DFT results

When the reaction O-H* + Ru(acac)3 → O-Ru(acac)2* + Hacac (Ru(acac)3 = tris(acetylacetonato)ruthenium) at a full inhibitor layer of bis(dimethylamino)dimethylsilane (bound by SiMe2(NMe2)2 + H* → SiC4H12N* + C2H7N; 2.1 per nm²) on amorphous SiO2 with 4.1 OH per nm² (1.45 nm² cell, gas at 10 Pa) is calculated with transition-state theory on r²SCAN+rVV10 (remark: not checked against measurements; crowded by its periodic images; one patch of a glass that a learned potential made; the slab has a lower form; with estimated vibrations), the log10 of the net rate per site in s⁻¹, ignoring competing reactions (150 °C) is -32.5, the log10 of the net rate per site in s⁻¹, ignoring competing reactions (250 °C) is -27.3 and the log10 of the net rate per site in s⁻¹, ignoring competing reactions (350 °C) is -23.7.